At the SevenNet-0 (machine-learned potential) level, Cu3Au-type InSc3 shows a G_VRH of 12.43 GPa, a Young's modulus (Voigt–Reuss–Hill average) of 35.05 GPa, an elastic stiffness constant C11 of 76.68 GPa, an elastic stiffness constant C12 of 58.80 GPa, an elastic stiffness constant C44 of 15.50 GPa and a VRH Poisson's ratio of 0.410.

According to PET-OMAD-S (machine-learned potential), CaCoGe [Pnma] (at 6 GPa) has a G_VRH of 58.12 GPa, a Young's modulus (Voigt–Reuss–Hill average) of 149.4 GPa, a relative enthalpy ΔH vs. the P4/nmm polymorph of 33.52 meV per atom, a VRH Poisson's ratio of 0.285, a vL (polycrystal) of 5.683 km s⁻¹ and an aggregate shear-wave velocity VS of 3.115 km s⁻¹.

At the PET-OMat-S (machine-learned potential) level, Bi2Cu2In [P2_1/m, no. 11] shows a G_VRH of 11.14 GPa, a Young's modulus (Voigt–Reuss–Hill average) of 31.27 GPa, a VRH Poisson's ratio of 0.404, a vL (polycrystal) of 2.720 km s⁻¹, an aggregate shear-wave velocity VS of 1.091 km s⁻¹ and a ΘD (elastic) of 128.6 K.

At the DFT (PBEsol) level, AsAu3Ba6Sb2 [C2/c, no. 15] shows a G_VRH of 20.29 GPa, a Young's modulus (Voigt–Reuss–Hill average) of 51.65 GPa, a highest Gamma-point phonon wavenumber of the calculated cell of 118.6 1/cm, a total energy with respect to the Immm-ordered phase of -0.157 meV per atom, a VRH Poisson's ratio of 0.273 and a vL (polycrystal) of 2.947 km s⁻¹.